First-principles data

ωB97M-V//r2SCAN+rVV10 predicts that the reaction GeH4(g) + H* → GeH3* + H2(g) (exchange with a surface group; the molecule's Ge atom gives one of its own H atoms to the leaving group, and takes the surface's) at a surface Si atom on biaxially strained H-covered Si(001)-(2×1), ε = +1.5% (2.44 nm² cell) (remark: not checked against measurements; a lower path may exist) has a forward reaction barrier from the adsorbed state of 2.33 eV, a ΔE‡ measured from the infinitely separated reactants of 2.05 eV, a reverse reaction barrier relative to the adsorbed product state of 2.34 eV and an overall activation energy, largest rise from any state to a later one, with desorption included of 2.33 eV. r2SCAN+rVV10 predicts that the reaction O-HfCl3* + H2S → O-HfCl2(SH)* + HCl (co-reactant's ligand exchange; following O-H* + HfCl4 → O-HfCl3* + HCl; the grafted Hf is bonded to one O and one OH of the surface) on hydroxylated α-cristobalite SiO2(101) with 4.9 single silanols per nm² (1.63 nm² cell) (remark: this method missed its lab check on barriers; a higher saddle may lie on the way; a lower path may exist; the saddle covers only part of the step; the saddle may be that of another motion) has a forward reaction barrier from the adsorbed state of 0.98 eV, a ΔE‡ measured from the infinitely separated reactants of 0.43 eV, a reverse reaction barrier relative to the adsorbed product state of 0.04 eV and an overall activation energy, largest rise from any state to a later one, with desorption included of 1.22 eV.